VPd6In (P4/mmm); r2SCAN meta-GGA; cell volume per atom: 15.2 Å3/atom
β-tetrathiafulvalene (C6H4S4), pressure: 4.5 GPa; PBEsol+D3 (remark: doubtful: the result may have an error that comes from the set-up or the analysis); average electron effective mass: 1.82 mₑ
VCo4Al3 (P4/mmm); HSE06 hybrid DFT; cell volume per atom: 11.7 Å3/atom
Ba2PtCu (Amm2); PET-OMAD-S (machine-learned potential); θ_D from the mean sound velocity: 162.3 K
Sr2Ti2As2OF2 (I4/mmm); TPSS (remark: doubtful: it includes the strain energy of another functional's geometry); formation energy from the elements: -2.44 eV atom⁻¹
beta-As2Te3, under uniaxial strain of +2.4% in the [0001] direction, other dimensions fixed; HSE06+D3; mean distance to the closest neighbouring atom: 2.836 angstrom; minimum distance from Te to its nearest neighbors: 2.805 angstrom; distance from tellurium to the furthest atom in its first coordination sphere: 2.963 angstrom
ordered TiP0.5Sb0.5 (P6_3/mmc), uniaxial [11-20] strain of -1%; optB88-vdW; cell volume per atom: 18.3 Å3/atom
Mo3Se4Te2 (P3m1), pressure: 1 GPa; r²SCANh; computed E_gap: 1.08 eV
KVS2O8 (C2/m); r2SCAN meta-GGA; cell volume per atom: 13.7 Å3/atom
C6H22F4N2Sn (P-1); r²SCAN+D3(BJ); mass per unit volume: 1.778 g/cm^3; mean distance to the closest neighbouring atom: 1.171 angstrom; unit-cell parameter a: 6.245 angstrom; unit-cell edge length c: 8.591 angstrom; average F-site bond length (first coordination sphere): 1.630 angstrom
PtAuO2 (P2/m), uniaxial [001] strain of -3%; SevenNet-0 (machine-learned potential); energy relative to the unstrained structure: 3.706 meV atom⁻¹; uniaxial stress (+ tensile, − compressive): -2.491 GPa
IrPd2Ge4 (P-1); r2SCAN meta-GGA; formation energy from the elements: -0.29 eV atom⁻¹